A Ga atom (bonded to 5 O; 3.70 Å from the defect) at an O vacancy (charge 0; the missing O was bonded to 3 In and 1 Zn; nearest metals In at 2.0 Å, Zn at 2.4 Å, In at 2.5 Å, In at 2.5 Å and In at 3.0 Å) in amorphous In-Ga-Zn oxide (In:Ga:Zn = 1:3:6) was studied in HSE06 on r2SCAN geometries (remark: such values missed their lab check; a learned potential made the glass; it may ionize in a larger cell), where its ⁷¹Ga QCC (C_Q) equals -26.4 MHz.

A Ga atom (bonded to 4 O; 3.51 Å from the defect) at an O vacancy holding two H (charge +2; as one H on metal and a hydroxyl; the missing O was bonded to 3 Ga; nearest metals Ga at 1.9 Å, Ga at 2.0 Å, Ga at 2.4 Å, In at 3.3 Å and Ga at 3.3 Å) in amorphous ternary oxide containing indium and gallium in a mole ratio of 1 to 1 was studied in DFT (r2SCAN) (remark: such values missed their lab check; a learned potential made the glass), where its ⁷¹Ga QCC (C_Q) equals 13.2 MHz and its electric field gradient asymmetry parameter equals 0.54.